Simulation summary

PBEsol predicts that monoclinic Cd4Cs2KP4Rb [C2/m] ((010) in-plane biaxial strain of -2%) has a volume of 29.1 Å³/atom.